{"compound": "Sc2NbC2", "space_group": "R-3m", "method": "r²SCAN", "colour CIELAB (L*)": 71, "colour CIELAB (a*)": 1, "colour CIELAB (b*)": 11, "colour CIELAB (C*)": 11}
{"compound": "B2 LuIr", "space_group": "Pm-3m", "method": "r²SCAN", "colour CIELAB (L*)": 83, "colour CIELAB (a*)": -5, "colour CIELAB (b*)": 38, "colour CIELAB (C*)": 38}